Compound  Symmetry  System  Theory  Electron affinity [eV]
Mg2Te3O8  C2/c  (001) surface, ending in O over Te, from the bulk band edges  r2SCAN meta-GGA  2.32
Y2(CO3)3  I213  (111) surface, ending in 3 O over 3 O, 3 O and 3 C, from the bulk band edges  HSE06 hybrid DFT  1.29
Ga$_{2}$InAg$_{3}$Se$_{6}$  I-4  (103)-oriented surface, terminated by 3 Ag, with 2 Se beneath, from the bulk band edges  r2SCAN+rVV10  4.85
ordered Mg$_{0.5}$Hg$_{0.5}$S  P3m1  (11-20)-oriented surface, MgHgS$_{2}$-terminated, with MgHgS$_{2}$ beneath, from the bulk band edges  HSE06 hybrid DFT  4.54
Mg$_{3}$Se$_{2}$S  Cc  (010)-oriented surface, Mg$_{2}$SeS-terminated, with Mg$_{2}$Se$_{2}$ beneath, from the bulk band edges  HSE06 hybrid DFT  2.98
C$_{12}$H$_{8}$FeN$_{10}$  C2/m  (001)-oriented surface, H-terminated, with N beneath, from the bulk band edges  HSE06 hybrid DFT  2.69
BeB$_{12}$C$_{2}$  R-3m  (10-14)-oriented surface, terminated by a half layer of Be, with 3 B beneath, from the bulk band edges  HSE06 hybrid DFT  4.80
MgCu$_{2}$SiSeS$_{3}$  Cm  (11-2)-oriented surface, Se-terminated, with Si beneath, from the bulk band edges  HSE06 hybrid DFT  3.39